Simulation summary

formula; system; functional; remark; result
(0001) surface of β-Si₃N₄ covered with NH₂ (6.0 nm⁻²) and NH (6.0 nm⁻²); "reaction N-SiH2(NEt2)* + NH2 → N-SiH2(NEtCHMe)* + NH3 (hydrogen abstraction by a radical; following N-H* + SiH2(NEt2)2 → N-SiH2(NEt2)* + HNEt2; the grafted Si is bonded to one NH of the surface), simulation box cross-sectional area: 1.50 nm2"; HSE06-D3(BJ)//r²SCAN+rVV10 with a CCSD(T) cluster correction; not checked against measurements; "energy barrier relative to the adsorbed reactants 0.20 eV; transition-state energy relative to the separated reactants 0.23 eV; reverse energy barrier from the product state before desorption 1.05 eV; overall kinetic barrier (largest E_later − E_earlier over all pairs of states, counting desorption) 0.23 eV"
hydrogen-terminated silicon (111) with one Si-H bond per top-layer atom; etch step (*Si)SiI3 + HF(g) → *SiH + SiI3F(g) (HF breaking the last Si-Si back bond), simulation box with 1.15 nm² in-plane area; HSE06-D3(BJ)//r²SCAN+rVV10; "r2SCAN+rVV10 missed its lab check on barriers; a lower path may exist"; "activation barrier relative to the adsorbed reactants 2.25 eV; transition-state energy relative to the separated reactants 2.04 eV; backward activation energy E_a,b (adsorbed products as reference) 2.87 eV"
α-cristobalite SiO₂(101) with a single-silanol density of 4.9 nm⁻²; "reaction O-Nb(OEt)4* + H2O → O-Nb(OH)(OEt)3* + EtOH (co-reactant's ligand exchange; following O-H* + Nb(OEt)5 → O-Nb(OEt)4* + EtOH; the grafted Nb is bonded to one O and one OH of the surface), simulation box cross-sectional area: 1.63 nm2"; RPBE//r²SCAN+rVV10; r2SCAN+rVV10 missed its lab check on barriers; "energy barrier relative to the adsorbed reactants 0.21 eV; transition-state energy relative to the separated reactants -0.12 eV; reverse energy barrier from the product state before desorption 0.33 eV"
clean In-adatom InN(0001)-(2×2) surface; "reaction SiH2Cl2(g) → SiH2Cl* + Cl* (dissociative adsorption; SiH2Cl goes to the In adatom and Cl to the In rest atom) at an adatom and the nearest rest atom (bare In and bare In), slab model with a 1.30 nm² lateral cell"; HSE06-D3(BJ)//r²SCAN+rVV10; "r2SCAN+rVV10 missed its lab check on barriers; a lower path may exist; the path was followed in a higher electronic state"; "activation barrier relative to the adsorbed state 0.53 eV; transition-state energy relative to the separated reactants -0.24 eV; overall energy barrier (largest rise from any state to a later one) 0.53 eV"
otherwise clean GaP(110); "reaction AsH2C(CH3)3(g) + CH3* → AsHC(CH3)3* + CH4(g) (exchange with a surface group; the molecule's H atom bonds to the surface group's C atom, and the rest of the molecule stays on the surface) at a surface Ga atom, H adsorbed on a neighboring P atom, simulation cell of 1.25 nm²"; r²SCAN+rVV10; not checked against measurements; "energy barrier relative to the adsorbed reactants 1.67 eV; transition-state energy relative to the separated reactants 0.61 eV; reverse energy barrier from the product state before desorption 1.54 eV"
Ge(110) with one H bonded to every outermost Ge atom; "etch step Cl2(g) → Cl (on a further H) + Cl (on the site's own Ge and its neighbour Ge), with the surface's Ge-Ge (the named bond) and Ge-Ge and Ge-H parted, which frees HCl (the first reaction of Cl2 near the Ge-Ge back bond of (*Ge)(*GeH)GeCl2; once the site has reacted with 1 HCl), periodic surface cell, 1.36 nm² in area"; HSE06-D3(BJ)//r²SCAN+rVV10; "r2SCAN+rVV10 missed its lab check on barriers; a lower path may exist; another bond may react more easily"; "activation barrier relative to the adsorbed state 0.45 eV; transition-state energy relative to the separated reactants 0.15 eV; activation energy of the reverse reaction 1.44 eV; overall barrier (largest rise from any state to a later one) 0.45 eV"
MgF2(110); ligand transfer F* + TiCl4 → Cl* + TiFCl3, which hands Cl to a top Mg atom (originally bonded to 5 F), 1.58 nm² cell; r²SCAN+rVV10; "this method missed its lab check on barriers; no saddle was found; the ligand ends on another atom"; activation barrier relative to the adsorbed state 1.61 eV
amorphous-phase TiO₂; reaction Ti-O + HCl → Ti-Cl + H-O of one molecule with one Ti-O bond, for one 1.92 Å Ti–O bond chosen for its low-energy transition state, attacked Ti coordinated by 5 O, leaving O by 3 Ti, Ti–O–Ti angles 101° and 131° to that bond; r²SCAN+rVV10; "barely checked against measurements; a learned potential made the glass; probably about 0.2 eV too low, to judge by coupled cluster on molecules; the search is unsure in glasses with a metal; next to no barrier is left with zero-point energy; the attacked bond doesn't fully break"; activation energy relative to the molecule's lowest-energy state next to the bond 0.02 eV
pristine RuO₂(110) surface; etch step NF3(g) → F (on 1 Ru) + NF2 (on 1 Ru) (NF3 breaking its N-F bond), periodic surface cell, 1.18 nm² in area; RPBE//r²SCAN+rVV10; "not checked against measurements; its electronic state is in doubt; r2SCAN+rVV10's magnetism here may be an artefact"; "activation barrier relative to the adsorbed state 0.20 eV; transition-state energy relative to the separated reactants 0.32 eV; activation energy of the reverse reaction 1.92 eV; overall barrier (largest rise from any state to a later one) 0.32 eV"
bare GaSb(110); "etch step (*Sb)2(*SbH)GaCl → the surface without it + GaCl(g) (GaCl leaving; once the site has reacted with 1 HCl), 1.58 nm² cell"; rev-vdW-DF2//r²SCAN+rVV10; "not checked against measurements; it's only for a move to another site; the saddle may be that of another motion"; "barrier height 1.44 eV; transition-state energy relative to the adsorbed products 0.75 eV; overall barrier height with desorption, max(E_j − E_i) for state j after state i 1.53 eV"
CaF2(111); ligand transfer F* + Hhfac → hfac* + HF, which hands hfac to a top Ca atom (originally bonded to 7 F), 1.52 nm² cell; r²SCAN+rVV10; "this method missed its lab check on barriers; a lower path may exist; no saddle was found"; activation barrier relative to the adsorbed state 1.05 eV
hydroxylated hexagonal-phase La₂O₃ (0001) (OH coverage = 10.0 nm⁻²); "reaction O-Zr(C5H5)(NMe2)2* + H2O → O-Zr(C5H5)(NMe2)(OH)* + HNMe2 (co-reactant's ligand exchange; following O-H* + ZrCp(NMe2)3 → O-Zr(C5H5)(NMe2)2* + HNMe2; the grafted Zr is bonded to one O and one OH of the surface), slab model with a 1.20 nm² lateral cell"; RPBE//r²SCAN+rVV10; "r2SCAN+rVV10 missed its lab check on barriers; the barrier may be largely the molecule's release from another site"; "activation barrier relative to the adsorbed state 0.40 eV; transition-state energy relative to the separated reactants 0.15 eV; energy barrier of the reverse surface reaction, from adsorbed products 0.62 eV"
otherwise clean AlSb(110); reaction C2H5* + H* → C2H6(g) (recombinative desorption) at two top atoms that face each other across a trough (Al-C2H5 and Sb-H), 1.61 nm² cell; HSE06-D3(BJ)//r²SCAN+rVV10; r2SCAN+rVV10 missed its lab check on barriers; "forward activation energy 0.98 eV; energy barrier of the reverse surface reaction, from adsorbed products 1.79 eV"
θ-TaN(0001) with 1 ML NH on the bulk-continuation N sites; reaction N-H* + MoO2Cl2 → N-MoO2Cl* + HCl (first ligand exchange), slab model with a 0.89 nm² lateral cell; rev-vdW-DF2//r²SCAN+rVV10; "r2SCAN+rVV10 missed its lab check on barriers; a higher saddle may lie on the way; a lower path may exist; a structure isn't fully relaxed; its electronic state is in doubt"; "activation barrier relative to the adsorbed state 1.06 eV; energy barrier of the reverse surface reaction, from adsorbed products 1.64 eV"
clean AlN(10-10); "reaction PH3(g) → PH2* + H* (dissociative adsorption; PH2 goes to the Al atom and H to the N atom) at two top atoms that face each other across a trough (bare Al and bare N), 1.23 nm² cell"; RPBE//r²SCAN+rVV10; r2SCAN+rVV10 missed its lab check on barriers; "energy barrier relative to the adsorbed reactants 0.32 eV; transition-state energy relative to the separated reactants -0.27 eV; activation barrier for the reverse reaction 1.04 eV"
fluorinated wurtzite ZnO(10-10), with 11.9 F per nm²; "ligand transfer F* + BCl3 → Cl* + BFCl2, which hands Cl to a top Zn atom (originally bonded to 4 F and 1 O; already with 1 Cl in place of as many F), 1.34 nm² cell"; r²SCAN+rVV10; "this method missed its lab check on barriers; a barrierless path may exist; the saddle covers only part of the step; the surface is metastable, as it has a lower form"; "activation energy from the initial state 0.08 eV; transition-state energy relative to the separated reactants -0.47 eV; transition-state energy relative to the adsorbed products 1.03 eV"